Calculated properties

Compound, Symmetry, Case, Theory, Remark, Result
monoclinic Na3Li2InO4, C2, -, DFT-r2SCAN, -, crystallographic density Dx 3.100 g/cm³; mean nearest-neighbour distance 2.057 Å; cell parameter a 5.327 Å; b lattice parameter 10.40 Å; unit cell dimension c 5.246 Å; β angle of the conventional unit cell 105.3 °
rhombohedral LaHfN2, R-3m, -, r²SCAN+SOC, -, cell volume per atom 14 Å3/atom
cubic titanium(IV) sulfide, Fd-3m, "+4.5% shear, axes [110] and [001]", GFN1-xTB (tight binding), -, minimum optical phonon frequency ω_min at the Γ point (imaginary modes negative) -28.33 cm^-1
monoclinic CdAlSiN3, P21, -, evGW0@r²SCAN, -, computed energy band gap 3.5 eV
monoclinic LiCdInSe3, Cm, "(001) biaxial strain, ε = -1.2%", DFT-HSE06, -, computed lowest direct bandgap 2.045 eV
Y2Si3Ge, C2221, -, DFT-r2SCAN, -, cell volume per atom 20 Å3/atom
pyrite-type palladium diselenide, -, 4 GPa, DFT-PBEsol, -, arithmetic mean of the Voigt and Reuss shear moduli 28.11 GPa; polycrystalline Young's modulus (Hill) 78.09 GPa; Voigt-Reuss-Hill Poisson ratio ν_VRH 0.389; vL (polycrystal) 4.443 km s⁻¹; shear sound speed (polycrystalline) 1.893 km s⁻¹; θD^el 240.2 K
Tl2GeS, I-42d, -, DFT-HSE06, -, cell volume per atom 30 Å3/atom
monoclinic Li3H3I2ClBr3, Cm, -, DFT-HSE06, -, computed energy band gap 5.1 eV
triclinic In3Ga3SeS2Te3, P1, -, HSE06+D3(BJ), -, cell volume per atom 26 Å3/atom
tetragonal hafnium germanate (HfGeO4), I-4m2, -, DFT-r2SCAN, doubtful: two programs disagree under PBEsol, c-axis phonon thermal conductivity κph at T = 300 K 10.46 W/mK
K2CaSn2S4, C2/m, +3.6% biaxial strain in the (100) plane, DFT-r2SCAN, -, E_strain 7.093 meV/atom; mean in-plane stress (negative in compression) 0.975 GPa
rhombohedral NaH3N3C3O3Cl, R3m, "(0001) biaxial strain, ε∥ = -2.25%, ε⊥ = 0", DFT-HSE06, -, computed energy band gap 6.6 eV
monoclinic scandium niobate (ScNbO4), P21/c, -, DFT-PBEsol, -, harmonic mean of the directional hole effective masses 3.230 m0; arithmetic mean of the Voigt and Reuss shear moduli 95.73 GPa; polycrystalline Young's modulus (Hill) 247.6 GPa; maximum zone-centre vibrational frequency of the computational cell 822.5 cm^-1; Voigt-Reuss-Hill Poisson ratio ν_VRH 0.293; vL (polycrystal) 8.307 km s⁻¹
rhombohedral Ge3C, R-3m, "(0001) biaxial strain, ε = +0.8%", DFT-PBEsol, -, computed energy band gap 0.0 eV
tetragonal Co4Si, I4/m, -, MACE-MPA-0 (machine-learned potential), -, cell volume per atom 11 Å3/atom
monoclinic Mg2Al3GaO8, Cm, -, WC, -, average electron effective mass 0.38 m0
orthorhombic AuAg4, Immm, -, DFT-PBEsol, -, θD^el 221.0 K
VP2, C2/m, +1.6% uniaxial strain along [001], DFT (LDA), -, computed energy band gap 0.0 eV
tetragonal LiSr2AgO4, P4/mmm, "ε = +3% along [001], all other strain components zero", DFT-r2SCAN, -, computed energy band gap 1.0 eV
monoclinic MgCd2ZnSe4, Cm, -, PBEsol+U, -, harmonic mean of the directional hole effective masses 0.314 m0; energy relative to the composition-weighted average of Cd3ZnSe4 and Mg3ZnSe4 in their Cm forms 3.593 meV/atom
monoclinic Ge2TeSe4S2, C2, -, mBEEF, -, computed energy band gap 0.2 eV
Na3Sr3AsSb2, P-62m, -, DFT (LDA), without LO-TO splitting, highest optical phonon frequency at Γ 210 cm^-1
hexagonal SnHgSe2, P63mc, -, r²SCAN+rVV10, -, ΔHf -0.2 eV atom⁻¹